First-principles data

Within HSE06, Cu-site Li (LiCu) in Pt3Cu2 (P-3m1, #164) (substituted fraction x = 1/14) is found to have an energy of substitution of -1.0 eV.

Cu3ZnTe4 (P-43m, #215) was studied in r2SCAN, where its lattice parameter along the a axis equals 5.778 Å.